Simulation summary

Ba3C3CoN3 (P6_3/m) was studied in HSE06 + SOC, where its undoped electrical conductivity over relaxation time at 600 K equals 0.00010 ×10¹⁸ per Ω m s and its undoped electrical conductivity over relaxation time at 900 K equals 0.0075 ×10¹⁸ per Ω m s. FeAl2S4 (Fd-3m) was studied in r²SCAN, where its Bader partial charge averaged over Fe sites equals 1.10 e, its Bader partial charge averaged over Al sites equals 2.37 e and its Bader partial charge averaged over S sites equals -1.46 e.